Compound & Symmetry & Method & Result \\
\hline
Zr$_{4}$InC$_{2}$P & P$\bar{6}$m2 & DFT-r2SCAN & ε$_{2}$^inter(3 eV) 12; ε$_{2}$^inter(5 eV) 10 \\
RbAcTiS$_{4}$ & P2$_{1}$/m & r2SCAN+rVV10 & VB1–VB2 splitting 0.00 eV \\
C10H10AgF6N4PS & P21212 & r2SCAN+rVV10 shifted to the HSE06 gap & refractive index n$_{a}$ at 589 nm 1.73; n (E ∥ b, λ = 589 nm) 1.72; c-axis refractive index at 589 nm 1.81 \\
Tl$_{4}$Mg$_{3}$Cl$_{10}$ & I4/mmm & r2SCAN+rVV10 & formation energy relative to the convex hull 14 meV atom⁻¹; E$_{coh}$ per atom 3.41 eV per atom; crystallographic density D$_{x}$ 4.80 g/cm^3; spin-orbit-corrected formation energy per atom -1.716 eV per atom \\